CaBiO₃ (calcium bismuth oxide) (R3), mobile holes (h⁺) by HSE06 + spin-orbit coupling -> Seebeck coefficient at 600 K (doping 1e+18 per cm³) 745 μV/K, Seebeck coefficient at 600 K (doping 1e+19 per cm³) 547 μV/K, Seebeck coefficient at 600 K (doping 1e+20 per cm³) 349 μV/K, Seebeck coefficient at 600 K (doping 1e+21 per cm³) 154 μV/K